First-principles data

| crystal | space group | system | functional | remark | result |
|---|---|---|---|---|---|
| Ru₃Ge | P6₃/mmc, hexagonal | - | r2SCAN | doubtful: the average over energy may be far from the value at the Fermi level itself, and can even change the other way | density of states within about 0.4 eV of the Fermi level 1.268 states/eV per atom |
| Ag₂Cu | P3m1, trigonal | - | r2SCAN+rVV10 | - | density of states within about 0.4 eV of the Fermi level 0.260 states/eV per atom |
| LaPd₂Rh₂Hg | Imm2, orthorhombic | - | MACE-MPA-0 (machine-learned potential) | - | transverse speed of sound in a polycrystal 1.747 km/s; elastic Debye temperature 220.0 K |
| Ru₂Ni₂Cu(1 1 0) | I4/mmm, tetragonal | 7.4 Å film | BEEF-vdW | - | work function 5.03 eV |
| TiSnS3Se | Imm2 | (110) surface, 15.1 Å film | mBEEF | - | ionization potential 6.48 eV |
| ZrAl₂Si(1 0 0) | I4/mmm, tetragonal | 9.6 Å film | r2SCAN | - | mean distance to the nearest neighbour 2.698 Å; distance between the film's outermost nuclei 7.764 Å; shortest distance between two atoms 2.633 Å |
| Ge₂BiSb₃Te₈ | Pm, monoclinic | - | optB88-vdW | - | hole mass (harmonic mean over directions) 0.296 m_e |
| MgCdSSe(0 1 0) | Pmc2₁, orthorhombic | 21.5 Å film | PBEsol+D3 | doubtful: it includes the strain energy of another functional's geometry | surface energy 0.58 J/m2 |